First-principles data

Within a learned potential, quasi-harmonic to first order, on a structure that the potential relaxed and DFT didn't, Os6Ba4O19 [I23] is found to have an axial thermal expansivity (1/c)(dc/dT) at 300 K from an ML potential of 6.7 ppm/K.